compound  symmetry  functional  result
rhombohedral Ca2MgNi9  R-3m  r2SCAN  states at the Fermi level per eV per atom of its element (Ca 3d) 0.18; states at the Fermi level per eV per atom of its element (Ni 3d) 0.76
orthorhombic K2InCl3  Pmmn  r2SCAN+rVV10  distance to the next valence band 0.00 eV
monoclinic Sc2Ir2Zn  C2/c  r2SCAN  reflectance (450 nm) 50 %; reflectance (550 nm) 49 %; reflectance (633 nm) 52 %; reflectance (650 nm) 52 %
YPd9Al2  P4/mmm  r2SCAN  colour CIELAB (L*) 80; colour CIELAB (a*) -1; colour CIELAB (b*) -2; colour CIELAB (C*) 3
AmAt3  R-3  r2SCAN+rVV10  states at Fermi level with spin-orbit coupling 1.18 per eV per atom
Sr2Zn2Ga  C2/m  r2SCAN  mean Bader basin volume (Sr) 22.0 Å³; mean Bader basin volume (Zn) 30.0 Å³; mean Bader basin volume (Ga) 28.8 Å³
trigonal AgPaV2O8  P-3m1  r2SCAN  volume 16.0 Å³/atom
orthorhombic Ti6RhZn5  Immm  r2SCAN  volume 15.2 Å³/atom